Computed values

Compound & Symmetry & Theory & Remark & Result & experiment \\
\hline
BaK2O7Ta2 & I4/mmm & SevenNet-0 (machine-learned potential) & - & Hill shear modulus 51.21 GPa; Young's modulus E in the Hill approximation 130.1 GPa; elastic stiffness c11 260.6 GPa; elastic stiffness c12 54.34 GPa; elastic stiffness c13 43.99 GPa; elastic stiffness c33 111.9 GPa & - \\
Fe4Ni & I4/m & SevenNet-l3i5 (machine-learned potential) & - & Hill shear modulus 49.30 GPa; Young's modulus E in the Hill approximation 128.8 GPa; elastic stiffness c11 173.2 GPa; elastic stiffness c12 43.46 GPa; elastic stiffness c13 103.3 GPa; elastic stiffness c33 181.0 GPa & - \\
CuGa2Ir4Mn & P4/mmm & PET-OMat-S (machine-learned potential) & not the ground state & Hill shear modulus 90.44 GPa; Young's modulus E in the Hill approximation 239.7 GPa; elastic stiffness c11 374.8 GPa; elastic stiffness c12 119.7 GPa; elastic stiffness c13 190.4 GPa; elastic stiffness c33 303.6 GPa & - \\
B2 AgSc & - & PET-OMAD-S (machine-learned potential) & - & Hill shear modulus 32.17 GPa; Young's modulus E in the Hill approximation 85.75 GPa; elastic stiffness c11 107.4 GPa; elastic stiffness c12 74.56 GPa; elastic stiffness c44 50.31 GPa; isotropic Poisson ratio (VRH) 0.333 & - \\
Ba4Ga3Pb & Pmm2 & MACE-MPA-0 (machine-learned potential) & - & Hill shear modulus 8.04 GPa; Young's modulus E in the Hill approximation 21.46 GPa; isotropic Poisson ratio (VRH) 0.334; longitudinal wave velocity of the polycrystalline aggregate 2.458 km s⁻¹; v_t (polycrystal) 1.228 km s⁻¹; θ_D from the mean sound velocity 122.5 K & - \\
O6Os2Sr & P6_3/mcm & r2SCAN & - & Hill shear modulus 32.15 GPa; Young's modulus E in the Hill approximation 87.45 GPa; elastic stiffness c11 201.6 GPa; elastic stiffness c12 142.5 GPa; elastic stiffness c13 63.05 GPa; elastic stiffness c33 103.6 GPa & - \\
ZrTiAs2Se2 & C2/c & PET-OMAD-S (machine-learned potential) & - & Hill shear modulus 62.25 GPa; Young's modulus E in the Hill approximation 153.0 GPa; maximum phonon frequency at Γ (simulation cell) 279.6 1/cm; total-energy difference E − E(ordered Imm2) 3.141 meV atom⁻¹; isotropic Poisson ratio (VRH) 0.229; longitudinal wave velocity of the polycrystalline aggregate 5.182 km s⁻¹ & - \\
Lu2S2Te & P-3m1 & PET-OMat-S (machine-learned potential) & - & Hill shear modulus 21.89 GPa; Young's modulus E in the Hill approximation 59.20 GPa; elastic stiffness c11 93.21 GPa; elastic stiffness c12 58.67 GPa; elastic stiffness c13 51.93 GPa; elastic stiffness c33 89.48 GPa & - \\
Na2TlPS4 & I-42m & SevenNet-l3i5 (machine-learned potential) & doubtful: the cell is unstable against strain in DFT & Hill shear modulus 4.78 GPa; Young's modulus E in the Hill approximation 13.41 GPa; elastic stiffness c11 40.70 GPa; elastic stiffness c12 14.42 GPa; elastic stiffness c13 16.81 GPa; elastic stiffness c33 30.30 GPa & - \\
Ag2CuIn4 & C2/m & PET-OMat-S (machine-learned potential) & - & Hill shear modulus 11.94 GPa; Young's modulus E in the Hill approximation 33.33 GPa; isotropic Poisson ratio (VRH) 0.395; longitudinal wave velocity of the polycrystalline aggregate 2.952 km s⁻¹; v_t (polycrystal) 1.228 km s⁻¹; θ_D from the mean sound velocity 147.3 K & - \\
Ba2HfOS3 & Immm & r2SCAN & - & Hill shear modulus 39.31 GPa; Young's modulus E in the Hill approximation 100.4 GPa; isotropic Poisson ratio (VRH) 0.277; longitudinal wave velocity of the polycrystalline aggregate 4.788 km s⁻¹; v_t (polycrystal) 2.659 km s⁻¹ & - \\
MnRh2Sb & I4/mmm & SevenNet-0 (machine-learned potential) & doubtful: it relaxed to a cell whose proportions differ from the given one's by over 8% & Hill shear modulus 15.03 GPa; Young's modulus E in the Hill approximation 43.78 GPa; elastic stiffness c11 176.9 GPa; elastic stiffness c12 154.0 GPa; elastic stiffness c13 178.7 GPa; elastic stiffness c33 211.0 GPa & - \\
Cl6SiZn & R-3 & PET-MAD-S 1.6 (machine-learned potential) & - & Hill shear modulus 25.31 GPa; Young's modulus E in the Hill approximation 63.15 GPa; elastic stiffness c11 68.01 GPa; elastic stiffness c12 18.91 GPa; elastic stiffness c13 27.04 GPa; elastic stiffness c33 103.1 GPa & - \\
ordered InP0.5As0.5 & P3m1 & GFN1-xTB (tight binding) & - & Hill shear modulus 19.56 GPa; Young's modulus E in the Hill approximation 52.99 GPa; elastic stiffness c11 88.33 GPa; elastic stiffness c12 48.90 GPa; elastic stiffness c13 40.55 GPa; elastic stiffness c33 109.3 GPa & - \\
AgMnSe4Sn & Imma & r2SCAN & doubtful & Hill shear modulus 14.39 GPa; Young's modulus E in the Hill approximation 39.98 GPa; isotropic Poisson ratio (VRH) 0.389; longitudinal wave velocity of the polycrystalline aggregate 3.686 km s⁻¹; v_t (polycrystal) 1.572 km s⁻¹; θ_D from the mean sound velocity 182.5 K & - \\
AlCoPt & P-62m & MACE-MPA-0 (machine-learned potential) & - & Hill shear modulus 42.76 GPa; Young's modulus E in the Hill approximation 117.9 GPa; energy difference ΔE with respect to the C2/m phase 145.3 meV atom⁻¹; isotropic Poisson ratio (VRH) 0.379; longitudinal wave velocity of the polycrystalline aggregate 4.376 km s⁻¹; v_t (polycrystal) 1.933 km s⁻¹ & - \\
Ge3La3Ru2 & C2/m & PET-OMat-S (machine-learned potential) & - & Hill shear modulus 28.92 GPa; Young's modulus E in the Hill approximation 75.95 GPa; isotropic Poisson ratio (VRH) 0.313; longitudinal wave velocity of the polycrystalline aggregate 3.810 km s⁻¹; v_t (polycrystal) 1.987 km s⁻¹; θ_D from the mean sound velocity 230.4 K & - \\
CsCl-type AlCo & - & SevenNet-0 (machine-learned potential) & - & Hill shear modulus 74.88 GPa; Young's modulus E in the Hill approximation 198.9 GPa; elastic stiffness c11 251.2 GPa; elastic stiffness c12 163.8 GPa; elastic stiffness c44 107.4 GPa; isotropic Poisson ratio (VRH) 0.328 & Young's modulus 294 GPa (B2) \\
AgCo7Ta4 & R-3m & MACE-MPA-0 (machine-learned potential) & - & Hill shear modulus 74.86 GPa; Young's modulus E in the Hill approximation 201.0 GPa; elastic stiffness c11 344.2 GPa; elastic stiffness c12 175.4 GPa; elastic stiffness c13 153.3 GPa; elastic stiffness c33 280.4 GPa & - \\
Cd5HgS3Te3 & Cm & Stillinger-Weber (force field) & - & Hill shear modulus 25.07 GPa; Young's modulus E in the Hill approximation 64.41 GPa; isotropic Poisson ratio (VRH) 0.284; longitudinal wave velocity of the polycrystalline aggregate 3.754 km s⁻¹; v_t (polycrystal) 2.061 km s⁻¹; θ_D from the mean sound velocity 222.4 K & - \\
TaPd7 & Fm-3m & PET-MAD-S 1.6 (machine-learned potential) & - & Hill shear modulus 74.87 GPa; Young's modulus E in the Hill approximation 197.6 GPa; elastic stiffness c11 242.1 GPa; elastic stiffness c12 153.2 GPa; elastic stiffness c44 106.2 GPa; isotropic Poisson ratio (VRH) 0.320 & - \\
AlMo2Ni3 & P4/mmm & MACE-MPA-0 (machine-learned potential) & - & Hill shear modulus 83.60 GPa; Young's modulus E in the Hill approximation 222.2 GPa; elastic stiffness c11 312.1 GPa; elastic stiffness c12 164.9 GPa; elastic stiffness c13 183.4 GPa; elastic stiffness c33 263.8 GPa & - \\
Li6AsSb & P-6m2 & PET-OMat-S+D3(BJ) (machine-learned potential) & - & Hill shear modulus 32.08 GPa; Young's modulus E in the Hill approximation 73.99 GPa; elastic stiffness c11 92.87 GPa; elastic stiffness c12 19.35 GPa; elastic stiffness c13 -2.19 GPa; elastic stiffness c33 104.7 GPa & - \\
RuCoSi & P4/nmm & r2SCAN & doubtful & Hill shear modulus 85.94 GPa; Young's modulus E in the Hill approximation 228.5 GPa; elastic stiffness c11 302.8 GPa; elastic stiffness c12 214.8 GPa; elastic stiffness c13 171.5 GPa; elastic stiffness c33 296.8 GPa & - \\